Computed values

| Compound | Symmetry | System | Method | Remark | Mean Fermi velocity v_F [×10⁵ m/s] |
|---|---|---|---|---|---|
| Hf2Pd | Fd-3m | r2SCAN structure | DFT (PBEsol) | it has a gap, or nearly one, in some functional, so may be no metal | 1.90 |
| β-MgPd3 | Pm-3m | r2SCAN structure | r2SCAN + spin-orbit coupling | - | 5.84 |
| Pt3Tl2 | P63/mmc | r2SCAN structure | r2SCAN meta-GGA | - | 5.71 |
| YAgPb | P-62m | r2SCAN structure | LAK | - | 3.80 |
| B2 TiFe | - | r²SCAN geometry | HSE06 hybrid DFT | - | 6.65 |
| tetragonal Zr2Ir | #140 | r²SCAN geometry | r2SCAN meta-GGA | the lattice has imaginary phonons at 295 K in one or more functionals | 3.35 |
| orthorhombic Mg2Au | #62 | relaxed using the r2SCAN functional, b the shortest axis and c the longest | DFT (PBEsol) | - | 10.4 |
| tetragonal YZn12 | #139 | r²SCAN geometry | r2SCAN meta-GGA | - | 11.2 |
| orthorhombic Sc2Os5B4 | #55 | r2SCAN-relaxed structure, c < a < b | LAK | - | 2.79 |
| B2 YIn | #221 | r²SCAN geometry | DFT (PBEsol) | - | 6.17 |
| CuCo2S4 | Fd-3m | r2SCAN structure | DFT (PBEsol) | - | 2.09 |
| YRe4Si2 | P42/mnm | r2SCAN structure | r2SCAN + spin-orbit coupling | - | 4.15 |